| Formula | Case | Method | Remark | Net Mo growth per cycle (400 °C) [atoms/nm²] |
|---|---|---|---|---|
| Mo(110) surface under thermal ALD of Mo with MoCl4, HI and H2 supplied in turn | doses: 10 Pa for 2 s then 100 Pa for 10 s then 100 Pa for 10 s, with 5 s purges | a mean-field microkinetic model on RPBE//rev-vdW-DF2 (worse than guessing on published processes) | this model missed its lab check; etching; that may be false, as this functional puts deposition too far uphill; etching may be this functional's error | -1.2 |